Simulation summary

SiO2(101) (α-cristobalite, single SiOH: 4.9 nm⁻²), surface O atom (bonded to Si, and to Hf of the adsorbate; 0.4 Å below the adsorbate-free surface's top heavy atom) beside the adsorbed product of the step Hf-O-H* + Hf(NMe2)4 → Hf-O-Hf(NMe2)3* + HNMe2 (earlier: HfCl4 binds at O-H and loses Cl as HCl, then H2O replaces the grafted group's Cl with OH, releasing HCl (three times)), surface concentration Γ = 0.61 nm⁻² by r2SCAN on r2SCAN+rVV10 geometries (remark: the product may have lower forms) => Bader charge on O in the ground state -1.47 e, final-state Bader charge of O, including the core-hole charge -0.83 e